Simulation summary

| Crystal | Symmetry | Theory | Remark | Formation energy [eV per atom] |
|---|---|---|---|---|
| CdHg3STe3 | Pmm2 | LDA | doubtful: it includes the strain energy of another functional's geometry | -0.23 |
| Be3Zn2CdSe3Te3 | Cm | r2SCAN | - | -0.54 |